At the HSE06 level, a Si atom (bonded to 3 Si at 2.32 to 2.43 Å; 0.0 Å from the defect's centre; 0.8 Å into the Si from the interface) at a Si dangling bond (backed by three Si) (charge 0; spin moment 1 μB; 0.8 Å into the Si from the interface) in a stack of SiO2/Si(001) (remark: one small model of the interface) shows a q_IAO(Si) in the ground state of -0.03 e.